{"formula": "α-cristobalite SiO2(101) surface with 4.9 single silanol groups per nm²", "case": "band of the Si-O stretch of OH bonded to Si (mixed with the motion of the slab's own bonds; bend of OH bonded to Si; the lower in wavenumber of 2 such; 2 modes per cell) at the reacting site after the step Mg-O-H* + HfCl4 → Mg-O-HfCl3* + HCl (earlier: MgCp2 binds at O-H and loses Cp as CpH, then H2O replaces the grafted group's Cp with OH, releasing CpH), 1.6 nm² surface cell", "xc": "r²SCAN+rVV10", "remark": "such values missed their lab check in r2SCAN+rVV10; the product may have lower forms", "harmonic freq. (intensity-weighted avg.) [cm⁻¹]": 927, "harmonic vibrational frequency upon H-to-D isotopic substitution [cm⁻¹]": 923}